Calculated properties

PBE0-D3(BJ)/SMD//B3LYP-D4 run on aqueous-phase scission of the germanium–oxygen bond in Ge(OH)3-OGeH3 (a molecular model for GeO2) by the HF2⁻ ion, 3 further explicit waters, etchant at 1 mol/L, associative path (remark: this method missed its lab check) finished: Gibbs energy of the reactant complex relative to the separated reactants (25 °C) = 10.6 kJ/mol, Gibbs energy of the first transition state relative to the separated reactants (Ge-F forms, 25 °C) = 41.7 kJ/mol, Gibbs energy of the first intermediate relative to the separated reactants (adduct, 25 °C) = 16.6 kJ/mol, Gibbs energy of the second transition state relative to the separated reactants (H transfer, 25 °C) = 27.0 kJ/mol, Gibbs energy of the second intermediate relative to the separated reactants (adduct, 25 °C) = 16.6 kJ/mol, Gibbs energy of the third transition state relative to the separated reactants (Ge-O breaks, 25 °C) = 24.9 kJ/mol